First-principles data

formula & space group & case & method & result \\
\hline
InScN$_2$ & R$\bar{3}$m, no. 166 & (11$\bar{2}$0) slab, film 6.6 angstroms in thickness & PBEsol & ionization potential (IP) 4.43 eV \\
marcasite-type OsP2 & Pnnm & - & HSE06 & calculated minimum direct band gap 1.884 eV \\
WRe$_3$S$_6$Se$_2$ & P3m1, no. 156 & - & PBE+D3(BJ) & atomic volume 17.7 Å3/atom \\
β-molybdenum disilicide & P6$_2$22, no. 180 & neutral Mo vacancy, 27-site supercell, μ_Si at the Si-rich limit & PBE & defect formation enthalpy ΔH$_f$ 1.57 eV \\
Na$_6$Cl$_5$Br & P2/m, no. 10 & neutral Na vacancy (site 4 of 4), 24-atom host supercell & rSCAN & net μ$_{spin}$ per cell 1 μB; maximum local spin moment 0.190 μB \\
antifluorite lithium sulfide & Fm$\bar{3}$m, no. 225 & (110) slab, film 6.1 angstroms in thickness & PBE & ionization potential (IP) 5.33 eV \\
Pb$_8$Se$_3$STe$_4$ & R$\bar{3}$m, no. 166 & - & PBEsol & formation energy -0.45 eV atom⁻¹ \\
ZrSnGe$_2$Si$_2$N$_8$ & Pm, no. 6 & substitutional Al impurity at the Ge site (site 1 of 2), 1 out of 6 & HSE06+D3(BJ) & maximum local spin moment 0.329 μB \\